First-principles data

CoO2 (space group Pnma) | r²SCAN, quasi-harmonic to first order | r²SCAN orientation-averaged coefficient of linear thermal expansion at room temperature: 6.0 10⁻⁶/K | r²SCAN mean coefficient of linear thermal expansion (CLTE) between 300 and 1000 K: 8.1 10⁻⁶/K | r2SCAN-calculated mean Grüneisen constant at room temperature: 0.74 | thermal pressure coefficient αK_T at room temperature calculated with r²SCAN: 2.21 MPa/K
Tm2BeB3C2 (space group Pmc2_1) | r²SCAN, quasi-harmonic to first order | r²SCAN orientation-averaged coefficient of linear thermal expansion at room temperature: 6.6 10⁻⁶/K | r²SCAN mean coefficient of linear thermal expansion (CLTE) between 300 and 1000 K: 8.4 10⁻⁶/K | r2SCAN-calculated mean Grüneisen constant at room temperature: 1.30 | thermal pressure coefficient αK_T at room temperature calculated with r²SCAN: 3.26 MPa/K
MgAl2S4 (space group Imma) | r²SCAN, quasi-harmonic to first order | r²SCAN orientation-averaged coefficient of linear thermal expansion at room temperature: 6.4 10⁻⁶/K | r²SCAN mean coefficient of linear thermal expansion (CLTE) between 300 and 1000 K: 7.5 10⁻⁶/K | r2SCAN-calculated mean Grüneisen constant at room temperature: 0.42 | thermal pressure coefficient αK_T at room temperature calculated with r²SCAN: 0.64 MPa/K
TmB2C (space group R-3m) | r²SCAN, quasi-harmonic to first order | r²SCAN orientation-averaged coefficient of linear thermal expansion at room temperature: 7.0 10⁻⁶/K | r²SCAN mean coefficient of linear thermal expansion (CLTE) between 300 and 1000 K: 8.7 10⁻⁶/K | r2SCAN-calculated mean Grüneisen constant at room temperature: 1.39 | thermal pressure coefficient αK_T at room temperature calculated with r²SCAN: 3.43 MPa/K
trigonal YOF | r²SCAN, quasi-harmonic to first order | r²SCAN orientation-averaged coefficient of linear thermal expansion at room temperature: 11.7 10⁻⁶/K | r²SCAN mean coefficient of linear thermal expansion (CLTE) between 300 and 1000 K: 13.0 10⁻⁶/K | r2SCAN-calculated mean Grüneisen constant at room temperature: 1.91 | thermal pressure coefficient αK_T at room temperature calculated with r²SCAN: 4.97 MPa/K | r2SCAN a-axis CTE at room temperature: 9.6 10⁻⁶/K | axial thermal expansivity along b at room temperature from r²SCAN: 9.6 10⁻⁶/K
Cu3Ge (space group P6_3/mmc) | r²SCAN, quasi-harmonic to first order | r²SCAN orientation-averaged coefficient of linear thermal expansion at room temperature: 18.9 10⁻⁶/K | r2SCAN-calculated mean Grüneisen constant at room temperature: 2.47 | thermal pressure coefficient αK_T at room temperature calculated with r²SCAN: 7.93 MPa/K
MnGeO4 (space group Pmn2_1) | r²SCAN, quasi-harmonic to first order | r²SCAN orientation-averaged coefficient of linear thermal expansion at room temperature: 5.1 10⁻⁶/K | r²SCAN mean coefficient of linear thermal expansion (CLTE) between 300 and 1000 K: 6.8 10⁻⁶/K | r2SCAN-calculated mean Grüneisen constant at room temperature: 1.20 | thermal pressure coefficient αK_T at room temperature calculated with r²SCAN: 3.68 MPa/K
BaSrLa4Be2O10 (space group P21) | r²SCAN, quasi-harmonic to first order | r²SCAN orientation-averaged coefficient of linear thermal expansion at room temperature: 11.7 10⁻⁶/K | r²SCAN mean coefficient of linear thermal expansion (CLTE) between 300 and 1000 K: 13.0 10⁻⁶/K | r2SCAN-calculated mean Grüneisen constant at room temperature: 1.76 | thermal pressure coefficient αK_T at room temperature calculated with r²SCAN: 4.26 MPa/K
LiHf2N3 (space group Immm) | r²SCAN, quasi-harmonic to first order | r²SCAN orientation-averaged coefficient of linear thermal expansion at room temperature: 9.1 10⁻⁶/K | r²SCAN mean coefficient of linear thermal expansion (CLTE) between 300 and 1000 K: 10.3 10⁻⁶/K | r2SCAN-calculated mean Grüneisen constant at room temperature: 1.87 | thermal pressure coefficient αK_T at room temperature calculated with r²SCAN: 5.23 MPa/K
Sc4Ir7Ge6 (space group Im-3m) | r²SCAN, quasi-harmonic to first order | r²SCAN orientation-averaged coefficient of linear thermal expansion at room temperature: 8.5 10⁻⁶/K | r²SCAN mean coefficient of linear thermal expansion (CLTE) between 300 and 1000 K: 8.9 10⁻⁶/K | r2SCAN-calculated mean Grüneisen constant at room temperature: 1.97 | thermal pressure coefficient αK_T at room temperature calculated with r²SCAN: 4.86 MPa/K
SmNbO4 (space group C2/c) | r²SCAN, quasi-harmonic to first order | r²SCAN orientation-averaged coefficient of linear thermal expansion at room temperature: 12.2 10⁻⁶/K | r2SCAN-calculated mean Grüneisen constant at room temperature: 1.89 | thermal pressure coefficient αK_T at room temperature calculated with r²SCAN: 4.62 MPa/K | r2SCAN a-axis CTE at room temperature: 27.3 10⁻⁶/K | axial thermal expansivity along b at room temperature from r²SCAN: 15.6 10⁻⁶/K | αc (300 K, r²SCAN): -10.6 10⁻⁶/K
delafossite CuAlO2 (space group R-3m) | r²SCAN, quasi-harmonic to first order | r²SCAN orientation-averaged coefficient of linear thermal expansion at room temperature: 6.4 10⁻⁶/K | r²SCAN mean coefficient of linear thermal expansion (CLTE) between 300 and 1000 K: 8.4 10⁻⁶/K | r2SCAN-calculated mean Grüneisen constant at room temperature: 1.16 | thermal pressure coefficient αK_T at room temperature calculated with r²SCAN: 3.40 MPa/K; vs measured: linear thermal expansion coefficient = 11 10⁻⁶/K (delafossite, along a)
2H-LiTaSe2 | r²SCAN+rVV10, quasi-harmonic to first order | r²SCAN orientation-averaged coefficient of linear thermal expansion at room temperature: 13.1 10⁻⁶/K | r2SCAN-calculated mean Grüneisen constant at room temperature: 1.38 | thermal pressure coefficient αK_T at room temperature calculated with r²SCAN: 2.94 MPa/K | r2SCAN a-axis CTE at room temperature: 8.2 10⁻⁶/K | axial thermal expansivity along b at room temperature from r²SCAN: 8.2 10⁻⁶/K | αc (300 K, r²SCAN): 22.8 10⁻⁶/K
Ni3P2 (space group C2/m) | r²SCAN, quasi-harmonic to first order | r²SCAN orientation-averaged coefficient of linear thermal expansion at room temperature: 13.6 10⁻⁶/K | r²SCAN mean coefficient of linear thermal expansion (CLTE) between 300 and 1000 K: 14.7 10⁻⁶/K | r2SCAN-calculated mean Grüneisen constant at room temperature: 2.08 | thermal pressure coefficient αK_T at room temperature calculated with r²SCAN: 6.62 MPa/K
MgNi2Sb (space group Fm-3m) | r²SCAN, quasi-harmonic to first order | r²SCAN orientation-averaged coefficient of linear thermal expansion at room temperature: 22.9 10⁻⁶/K | r2SCAN-calculated mean Grüneisen constant at room temperature: 3.07 | thermal pressure coefficient αK_T at room temperature calculated with r²SCAN: 8.47 MPa/K
Li4ZnGa2 (space group R-3m) | r²SCAN, quasi-harmonic to first order | r²SCAN orientation-averaged coefficient of linear thermal expansion at room temperature: 29.8 10⁻⁶/K | r2SCAN-calculated mean Grüneisen constant at room temperature: 1.43 | thermal pressure coefficient αK_T at room temperature calculated with r²SCAN: 3.55 MPa/K